Calculations on Ga2AlTe3 [C2/m] with vdW-DF3-opt2 yield a vacuum level difference across the freestanding monolayer of 0.00 eV.
With r2SCAN+rVV10, we obtain for monoclinic Hg₃SeS₂ [Cc, monoclinic] a ΔHf of -0.21 eV/atom.
Calculations on monoclinic Al₃AsTe₃ [Cm, monoclinic] with r2SCAN+rVV10 yield a shear elastic modulus of 27 GPa and a modulus of elasticity of 66 GPa.
Calculations on tetragonal ordered Cd₀.₈Zn₀.₂Te [I4̄, tetragonal] with the study of doping limits (r2SCAN, against HSE06's band edges) yield a p-type doping limit above the VBM of -0.30 eV and an n-type Fermi-level pinning position below the conduction band edge of -0.29 eV.
With G0W0 with spin-orbit coupling, we obtain for trigonal ordered GaSe₀.₅S₀.₅ [P3̄m1, trigonal] a calculated electronic band gap of 2.56 eV.
With r²SCAN, we obtain for the (11-20) surface of CdIn4As4Se [R3m] a γ_surf of 0.54 J m⁻².
With r²SCAN, we obtain for tetragonal BaSrZrNbO₆ [P4mm, tetragonal] a mass density of 5.98 g cm⁻³, a formation energy with respect to competing phases of 36 meV per atom, a cohesive energy of the solid of 6.62 eV/atom and an electronic density of states at the Fermi level N(EF) of 0.14 per eV per atom.
Calculations on monoclinic SnTe₅ [P2/m, monoclinic] with r²SCAN yield a ΔHf of -0.04 eV/atom.